Calculated properties

Formula & Symmetry & System & Functional & Remark & Result \\
\hline
Ta4WMo5 & P4/mmm & neutral Ta vacancy (site 2 of 2), 40-atom cell, from the pure elements & DFT (PBEsol) & - & E_form 5.03 eV \\
Ca2Y3S6 & C2/m & - & DFT (PBEsol) & doubtful & mean density of states in a window of roughly ±0.4 eV centred on EF 0.228 states/eV per atom \\
RbK2OsO4 (100) surface & I-4m2 & 12.7 Å thick film & r²SCAN+rVV10 & - & EA 3.53 eV \\
Ba2YSnO6 & Fm-3m & sulfur substituting for oxygen (S_O), 1-in-18 replacement & r2SCAN meta-GGA & - & lattice parameter a 8.633 angstrom; average distance from the dopant site to its 2 nearest neighbors 2.030 angstrom; ΔV_atom/V_atom 3.203 % \\
TaNbMoP3 (010) surface & Amm2 & 8.1 Å thick film & r2SCAN meta-GGA & doubtful: the cells may differ in a second way, such as a distortion that only some of them made, so their differences needn't come from the stated change & surface energy σ 2.57 J/m^2 \\
TaNb2W3 (110) surface & P4/mmm & 4.5 Å thick film & r2SCAN meta-GGA & - & surface energy σ 2.98 J/m^2 \\
MgCdZn6S8 & P-42m & In substituting for Zn (site 1 of 3), 1 in 12 & r²SCAN+rVV10 & - & calculated largest energy gap near the Fermi level 2.045 eV; calculated E_LUMO − E_HOMO 0.000 eV \\
TaAl2 & Pnma & neutral O interstitial, 24-atom cell, Ta-rich & r²SCAN+D3(BJ)-ATM & doubtful: it includes the strain energy of another functional's geometry & E_form -2.28 eV \\
VNi (110) surface & P4/mmm & 8.8 Å thick film & HSE06 hybrid DFT & - & work function φ 4.25 eV \\
MgRuNiAl & F-43m & - & SevenNet-l3i5 (machine-learned potential) & - & bulk modulus 148 GPa \\
ordered ScTiSi0.25Ge0.75 & I4mm & - & PET-OMAD-S (machine-learned potential) & - & formation enthalpy -0.77 eV/atom \\
La2ZnO4 & C2/m & - & MS0 & doubtful: it includes the strain energy of another functional's geometry & formation enthalpy -3.01 eV/atom \\
PdP2S6 & C2 & - & r2SCAN meta-GGA & doubtful: it includes the strain energy of another functional's geometry & formation enthalpy -0.26 eV/atom \\
Ba3NiRu2Ir3As6 & F222 & - & PET-OMat-S (machine-learned potential) & - & formation enthalpy -0.66 eV/atom \\
ordered Hf0.5Zr0.25Ti0.25S2 & P3m1 & neutral missing sulfur atom (V_S) (site 1 of 8), 36-atom cell, chemical potentials of the pure elements & rVV10 & doubtful: the cell isn't fully relaxed & E_form 3.54 eV \\
ordered InP0.5As0.25Sb0.25 & Amm2 & silicon substituting for arsenic (Si_As) (site 2 of 2), 1-in-4 replacement & r2SCAN meta-GGA & - & lattice parameter a 4.307 angstrom; b-axis lattice constant 8.578 angstrom; c 24.71 angstrom; average distance from the dopant site to its 4 nearest neighbors 2.584 angstrom; ΔV_atom/V_atom -0.271 % \\
ordered Mg0.4Zn0.6S (100) surface & Imm2 & 7.7 Å thick film & DFT (PBEsol) & - & ionisation energy 6.22 eV \\
alpha-Ta2C & P-3m1 & - & HSE12s & - & mean density of states in a window of roughly ±0.4 eV centred on EF 0.204 states/eV per atom \\
ordered Zr0.5Ti0.5Te2 & P2/m & yttrium substituting for zirconium (Y_Zr), 1-in-4 replacement & r2SCAN meta-GGA & - & mean density of states in a window of roughly ±0.4 eV centred on EF 0.287 states/eV per atom \\
ordered AlP0.125As0.625Sb0.25 & Pm & neutral antisite arsenic on the aluminum sublattice (As_Al) (site 2 of 8), 48-atom simulation cell & r2SCAN meta-GGA & - & average displacement of first-nearest-neighbor atoms away from the defect site 0.147 angstrom; largest host-atom relaxation distance 0.230 angstrom \\
CoPt2Si3 & P21/m & - & HSE06 hybrid DFT & - & calculated energy gap 0.00 eV \\
Co8NiB2Si4 & I-42m & neutral antisite nickel on the cobalt sublattice (Ni_Co), 30-atom simulation cell & r2SCAN meta-GGA & - & mean density of states in a window of roughly ±0.4 eV centred on EF 0.747 states/eV per atom \\
Ir2MnTe6 (010) surface & C2/m & 5.9 Å thick film & HSEsol & - & largest atomic spin magnetic moment 4.364 Bohr magnetons \\
TeP2O6F2 & P-3 & - & SevenNet-l3i5+D3(BJ) (machine-learned potential) & - & elastic constant C44 15.63 GPa; Poisson's ratio from the Hill-averaged bulk and shear moduli 0.205 \\